{"compound": "Ga₃Ni₆VTa₂", "space_group": "P6₃/mmc", "method": "r²SCAN", "net moment [μB/atom]": 0.00}
{"compound": "Mo₂YKO₈", "space_group": "Pbcn", "method": "r²SCAN+rVV10", "net moment [μB/atom]": 0.00}
{"compound": "LiNbO3-type InFeO₃", "space_group": "R3c", "system": "(11-20)-oriented surface", "method": "r²SCAN", "surface energy [J/m2]": 1.38}
{"compound": "Bi₂CdAu₂Cs₂", "space_group": "I4/mmm", "method": "r²SCAN", "net moment [μB/atom]": 0.00}